DFT results

Sc6BiO12 [R-3], (10-11) surface, d_slab = 11.9 Å
functional: SG4
density of states N(E) averaged over approximately E_F ± 0.2 eV: 0.493 states/eV per atom

Mg4Cu2Zn [R-3m], (0001) surface, d_slab = 21.1 Å
functional: HSE06 hybrid DFT
density of states N(E) averaged over approximately E_F ± 0.2 eV: 0.290 states/eV per atom